Compound & Space group & System & Method & E$_{sol}$(Bi_B) [eV] & Solution energy of Bi on the B site at saturation [eV] & Relaxation volume of Bi on the B site [Å^3] & E$_b$(Bi_B–vacancy) [eV] \\
\hline
CoB & Pnma & dilute Bi solute & r²SCAN & 9.38 & 9.38 & 22.2 & 3.38 \\